DFT results

At the r²SCAN level, Y3IrAu2 (P4/mmm) shows a free-carrier plasma frequency of 5.30 eV, a Fermi velocity v$_{F}$ (rms) of 6.48 ×10⁵ m/s, a ρ$_{0}$ × λ of 11.9 ×10⁻¹⁶ Ω m², a min. plasma freq. of 4.44 eV, a maximum Drude plasma frequency of 5.68 eV and a ρ$_{0λ}$ along the best axis of 10.6 ×10⁻¹⁶ Ω m².

At the r²SCAN level, tetragonal Ni$_{2}$PtAu (P4/nmm, tetragonal) shows a free-carrier plasma frequency of 5.80 eV, a Fermi velocity v$_{F}$ (rms) of 4.57 ×10⁵ m/s, a ρ$_{0}$ × λ of 8.96 ×10⁻¹⁶ Ω m², a min. plasma freq. of 5.26 eV, a maximum Drude plasma frequency of 6.06 eV and a ρ$_{0λ}$ along the best axis of 7.76 ×10⁻¹⁶ Ω m².

At the r²SCAN level, triclinic Zn$_{3}$Ta$_{14}$S$_{24}$ (P1, triclinic) shows a free-carrier plasma frequency of 0.47 eV, a Fermi velocity v$_{F}$ (rms) of 1.90 ×10⁵ m/s, a ρ$_{0}$ × λ of 494 ×10⁻¹⁶ Ω m², a min. plasma freq. of 0.41 eV, a maximum Drude plasma frequency of 0.50 eV and a ρ$_{0λ}$ along the best axis of 432 ×10⁻¹⁶ Ω m².

At the r2SCAN+rVV10 level, monoclinic Ba$_{3}$PbI$_{2}$ (C2/c, monoclinic) shows a free-carrier plasma frequency of 0.30 eV, a Fermi velocity v$_{F}$ (rms) of 2.06 ×10⁵ m/s, a min. plasma freq. of 0.25 eV, a maximum Drude plasma frequency of 0.34 eV and a ρ$_{0λ}$ along the best axis of 984 ×10⁻¹⁶ Ω m².

At the r2SCAN+rVV10 level, orthorhombic TaRuS$_{4}$ (Pmn2$_{1}$, orthorhombic) shows a free-carrier plasma frequency of 0.88 eV, a Fermi velocity v$_{F}$ (rms) of 1.88 ×10⁵ m/s, a ρ$_{0}$ × λ of 132 ×10⁻¹⁶ Ω m², a min. plasma freq. of 0.54 eV, a maximum Drude plasma frequency of 1.23 eV and a ρ$_{0λ}$ along the best axis of 75.7 ×10⁻¹⁶ Ω m².

According to r²SCAN, hexagonal Hf$_{3}$RuAl$_{3}$Ge$_{2}$ (P$\bar{6}$2m, hexagonal) has a free-carrier plasma frequency of 3.09 eV, a Fermi velocity v$_{F}$ (rms) of 3.54 ×10⁵ m/s, a ρ$_{0}$ × λ of 21.5 ×10⁻¹⁶ Ω m², a min. plasma freq. of 3.03 eV, a maximum Drude plasma frequency of 3.12 eV and a ρ$_{0λ}$ along the best axis of 17.2 ×10⁻¹⁶ Ω m².

At the r²SCAN level, Ba2PdSn6 (P-3m1) shows a free-carrier plasma frequency of 3.78 eV, a Fermi velocity v$_{F}$ (rms) of 6.73 ×10⁵ m/s, a ρ$_{0}$ × λ of 24.8 ×10⁻¹⁶ Ω m², a min. plasma freq. of 3.22 eV, a maximum Drude plasma frequency of 4.03 eV and a ρ$_{0λ}$ along the best axis of 21.8 ×10⁻¹⁶ Ω m².

According to r²SCAN, hexagonal ZrNiAuAl (P6$_{3}$mc, hexagonal) has a free-carrier plasma frequency of 3.03 eV, a Fermi velocity v$_{F}$ (rms) of 3.51 ×10⁵ m/s, a ρ$_{0}$ × λ of 21.7 ×10⁻¹⁶ Ω m², a min. plasma freq. of 2.28 eV, a maximum Drude plasma frequency of 3.34 eV and a ρ$_{0λ}$ along the best axis of 19.0 ×10⁻¹⁶ Ω m².

At the r²SCAN level, orthorhombic La$_{2}$Au$_{3}$Si$_{3}$ (Pmmn, orthorhombic) shows a free-carrier plasma frequency of 3.17 eV, a Fermi velocity v$_{F}$ (rms) of 4.55 ×10⁵ m/s, a ρ$_{0}$ × λ of 25.0 ×10⁻¹⁶ Ω m², a min. plasma freq. of 2.48 eV, a maximum Drude plasma frequency of 3.50 eV and a ρ$_{0λ}$ along the best axis of 19.6 ×10⁻¹⁶ Ω m².

According to r²SCAN, orthorhombic LaZrGa$_{3}$ (Cmcm, orthorhombic) has a free-carrier plasma frequency of 2.83 eV, a Fermi velocity v$_{F}$ (rms) of 3.83 ×10⁵ m/s, a ρ$_{0}$ × λ of 24.3 ×10⁻¹⁶ Ω m², a min. plasma freq. of 1.48 eV, a maximum Drude plasma frequency of 3.82 eV and a ρ$_{0λ}$ along the best axis of 13.3 ×10⁻¹⁶ Ω m².

According to r²SCAN, ZrRhSn (P-62m) has a free-carrier plasma frequency of 2.68 eV, a Fermi velocity v$_{F}$ (rms) of 4.93 ×10⁵ m/s, a ρ$_{0}$ × λ of 34.7 ×10⁻¹⁶ Ω m², a min. plasma freq. of 0.94 eV, a maximum Drude plasma frequency of 4.44 eV and a ρ$_{0λ}$ along the best axis of 12.8 ×10⁻¹⁶ Ω m².

At the r²SCAN level, tetragonal NiPdCuAl (I$\bar{4}$m2, tetragonal) shows a free-carrier plasma frequency of 6.54 eV, a Fermi velocity v$_{F}$ (rms) of 8.84 ×10⁵ m/s, a ρ$_{0}$ × λ of 10.2 ×10⁻¹⁶ Ω m², a min. plasma freq. of 5.46 eV, a maximum Drude plasma frequency of 8.29 eV and a ρ$_{0λ}$ along the best axis of 6.42 ×10⁻¹⁶ Ω m².

According to r²SCAN, orthorhombic Mg$_{5}$Zn (Amm2, orthorhombic) has a free-carrier plasma frequency of 6.37 eV, a Fermi velocity v$_{F}$ (rms) of 9.78 ×10⁵ m/s, a ρ$_{0}$ × λ of 12.5 ×10⁻¹⁶ Ω m², a min. plasma freq. of 5.96 eV, a maximum Drude plasma frequency of 6.91 eV and a ρ$_{0λ}$ along the best axis of 11.1 ×10⁻¹⁶ Ω m².

According to r²SCAN, tetragonal Sr$_{2}$AuIn$_{8}$ (P4/mmm, tetragonal) has a free-carrier plasma frequency of 5.19 eV, a Fermi velocity v$_{F}$ (rms) of 7.71 ×10⁵ m/s, a ρ$_{0}$ × λ of 15.3 ×10⁻¹⁶ Ω m², a min. plasma freq. of 4.23 eV, a maximum Drude plasma frequency of 5.61 eV and a ρ$_{0λ}$ along the best axis of 13.7 ×10⁻¹⁶ Ω m².

At the r²SCAN level, rhombohedral Y$_{2}$Co$_{17}$H$_{3}$ (R$\bar{3}$m, rhombohedral) shows a free-carrier plasma frequency of 2.97 eV, a Fermi velocity v$_{F}$ (rms) of 2.20 ×10⁵ m/s, a ρ$_{0}$ × λ of 19.7 ×10⁻¹⁶ Ω m², a min. plasma freq. of 2.84 eV, a maximum Drude plasma frequency of 3.19 eV and a ρ$_{0λ}$ along the best axis of 17.0 ×10⁻¹⁶ Ω m².

According to r²SCAN, hexagonal ordered Ba$_{0.5}$Sr$_{0.5}$In$_{2}$ (P$\bar{6}$m2, hexagonal) has a free-carrier plasma frequency of 0.94 eV, a Fermi velocity v$_{F}$ (rms) of 4.20 ×10⁵ m/s, a ρ$_{0}$ × λ of 262 ×10⁻¹⁶ Ω m², a min. plasma freq. of 0.71 eV, a maximum Drude plasma frequency of 1.04 eV and a ρ$_{0λ}$ along the best axis of 218 ×10⁻¹⁶ Ω m².

At the r²SCAN level, orthorhombic Ba$_{3}$Zn$_{8}$Al$_{3}$ (Immm, orthorhombic) shows a free-carrier plasma frequency of 3.58 eV, a Fermi velocity v$_{F}$ (rms) of 4.92 ×10⁵ m/s, a ρ$_{0}$ × λ of 19.8 ×10⁻¹⁶ Ω m², a min. plasma freq. of 2.71 eV, a maximum Drude plasma frequency of 4.48 eV and a ρ$_{0λ}$ along the best axis of 13.0 ×10⁻¹⁶ Ω m².

At the r2SCAN+U level, triclinic Cr$_{4}$O$_{7}$ (P$\bar{1}$, triclinic) shows a free-carrier plasma frequency of 0.79 eV, a Fermi velocity v$_{F}$ (rms) of 1.04 ×10⁵ m/s, a ρ$_{0}$ × λ of 87.4 ×10⁻¹⁶ Ω m², a min. plasma freq. of 0.59 eV, a maximum Drude plasma frequency of 1.07 eV and a ρ$_{0λ}$ along the best axis of 54.8 ×10⁻¹⁶ Ω m².

According to r²SCAN, IrAu3Zn6 (P21/m) has a free-carrier plasma frequency of 5.28 eV, a Fermi velocity v$_{F}$ (rms) of 8.01 ×10⁵ m/s, a ρ$_{0}$ × λ of 15.0 ×10⁻¹⁶ Ω m², a min. plasma freq. of 4.22 eV, a maximum Drude plasma frequency of 5.78 eV and a ρ$_{0λ}$ along the best axis of 13.1 ×10⁻¹⁶ Ω m².

According to r²SCAN, orthorhombic U$_{3}$Ni$_{4}$Si$_{4}$ (Immm, orthorhombic) has a free-carrier plasma frequency of 1.58 eV, a Fermi velocity v$_{F}$ (rms) of 1.26 ×10⁵ m/s, a ρ$_{0}$ × λ of 28.4 ×10⁻¹⁶ Ω m², a min. plasma freq. of 1.15 eV, a maximum Drude plasma frequency of 2.03 eV and a ρ$_{0λ}$ along the best axis of 17.5 ×10⁻¹⁶ Ω m².

At the r²SCAN level, CaPt2Au4 (I4/mmm) shows a free-carrier plasma frequency of 4.59 eV, a Fermi velocity v$_{F}$ (rms) of 6.12 ×10⁵ m/s, a ρ$_{0}$ × λ of 15.4 ×10⁻¹⁶ Ω m², a min. plasma freq. of 3.51 eV, a maximum Drude plasma frequency of 5.04 eV and a ρ$_{0λ}$ along the best axis of 13.1 ×10⁻¹⁶ Ω m².

According to r²SCAN, orthorhombic MnFe$_{5}$Rh$_{6}$ (Cmmm, orthorhombic) has a free-carrier plasma frequency of 4.93 eV, a Fermi velocity v$_{F}$ (rms) of 4.63 ×10⁵ m/s, a ρ$_{0}$ × λ of 14.2 ×10⁻¹⁶ Ω m², a min. plasma freq. of 4.80 eV, a maximum Drude plasma frequency of 5.09 eV and a ρ$_{0λ}$ along the best axis of 12.2 ×10⁻¹⁶ Ω m².

According to r²SCAN, tetragonal Sc$_{4}$MgRu$_{3}$ (P4/mmm, tetragonal) has a free-carrier plasma frequency of 3.77 eV, a Fermi velocity v$_{F}$ (rms) of 4.38 ×10⁵ m/s, a ρ$_{0}$ × λ of 16.5 ×10⁻¹⁶ Ω m², a min. plasma freq. of 3.29 eV, a maximum Drude plasma frequency of 4.58 eV and a ρ$_{0λ}$ along the best axis of 11.8 ×10⁻¹⁶ Ω m².

At the r2SCAN+rVV10 level, tetragonal BaSnSb (P4/nmm, tetragonal) shows a free-carrier plasma frequency of 3.60 eV, a Fermi velocity v$_{F}$ (rms) of 6.57 ×10⁵ m/s, a ρ$_{0}$ × λ of 28.2 ×10⁻¹⁶ Ω m², a min. plasma freq. of 2.50 eV, a maximum Drude plasma frequency of 4.05 eV and a ρ$_{0λ}$ along the best axis of 24.9 ×10⁻¹⁶ Ω m².

According to r²SCAN, tetragonal Nb$_{2}$Pd$_{9}$Al (P4/mmm, tetragonal) has a free-carrier plasma frequency of 2.85 eV, a Fermi velocity v$_{F}$ (rms) of 2.53 ×10⁵ m/s, a ρ$_{0}$ × λ of 18.5 ×10⁻¹⁶ Ω m², a min. plasma freq. of 2.37 eV, a maximum Drude plasma frequency of 3.06 eV and a ρ$_{0λ}$ along the best axis of 15.8 ×10⁻¹⁶ Ω m².

At the r²SCAN level, monoclinic Y$_{3}$Au$_{2}$Sn$_{4}$ (C2/m, monoclinic) shows a free-carrier plasma frequency of 3.25 eV, a Fermi velocity v$_{F}$ (rms) of 5.02 ×10⁵ m/s, a ρ$_{0}$ × λ of 24.8 ×10⁻¹⁶ Ω m², a min. plasma freq. of 2.80 eV, a maximum Drude plasma frequency of 3.50 eV and a ρ$_{0λ}$ along the best axis of 21.3 ×10⁻¹⁶ Ω m².

According to r²SCAN, rhombohedral Ba$_{7}$Nb$_{6}$O$_{21}$ (R$\bar{3}$m, rhombohedral) has a free-carrier plasma frequency of 1.79 eV, a Fermi velocity v$_{F}$ (rms) of 3.80 ×10⁵ m/s, a ρ$_{0}$ × λ of 58.6 ×10⁻¹⁶ Ω m², a min. plasma freq. of 0.03 eV, a maximum Drude plasma frequency of 2.19 eV and a ρ$_{0λ}$ along the best axis of 39.1 ×10⁻¹⁶ Ω m².

According to r2SCAN+rVV10, orthorhombic Sr$_{5}$Ag$_{2}$N (Fmmm, orthorhombic) has a free-carrier plasma frequency of 2.66 eV, a Fermi velocity v$_{F}$ (rms) of 3.69 ×10⁵ m/s, a ρ$_{0}$ × λ of 27.2 ×10⁻¹⁶ Ω m², a min. plasma freq. of 2.31 eV, a maximum Drude plasma frequency of 3.11 eV and a ρ$_{0λ}$ along the best axis of 20.4 ×10⁻¹⁶ Ω m².

At the r²SCAN level, Ba2PtAu3In4 (P-4m2) shows a free-carrier plasma frequency of 4.36 eV, a Fermi velocity v$_{F}$ (rms) of 6.07 ×10⁵ m/s, a ρ$_{0}$ × λ of 16.6 ×10⁻¹⁶ Ω m², a min. plasma freq. of 3.50 eV, a maximum Drude plasma frequency of 4.72 eV and a ρ$_{0λ}$ along the best axis of 13.8 ×10⁻¹⁶ Ω m².

At the r²SCAN level, tetragonal VCoGa$_{2}$ (P4/mmm, tetragonal) shows a free-carrier plasma frequency of 3.50 eV, a Fermi velocity v$_{F}$ (rms) of 3.78 ×10⁵ m/s, a ρ$_{0}$ × λ of 16.2 ×10⁻¹⁶ Ω m², a min. plasma freq. of 3.40 eV, a maximum Drude plasma frequency of 3.70 eV and a ρ$_{0λ}$ along the best axis of 15.6 ×10⁻¹⁶ Ω m².

According to r²SCAN, tetragonal Ru$_{2}$NbSi (P4/mmm, tetragonal) has a free-carrier plasma frequency of 5.87 eV, a Fermi velocity v$_{F}$ (rms) of 5.27 ×10⁵ m/s, a ρ$_{0}$ × λ of 8.65 ×10⁻¹⁶ Ω m², a min. plasma freq. of 3.09 eV, a maximum Drude plasma frequency of 6.85 eV and a ρ$_{0λ}$ along the best axis of 6.57 ×10⁻¹⁶ Ω m².

According to r2SCAN+rVV10, tetragonal Ca$_{8}$Bi$_{5}$S (I$\bar{4}$, tetragonal) has a free-carrier plasma frequency of 1.62 eV, a Fermi velocity v$_{F}$ (rms) of 2.55 ×10⁵ m/s, a ρ$_{0}$ × λ of 52.4 ×10⁻¹⁶ Ω m², a min. plasma freq. of 1.61 eV, a maximum Drude plasma frequency of 1.62 eV and a ρ$_{0λ}$ along the best axis of 51.5 ×10⁻¹⁶ Ω m².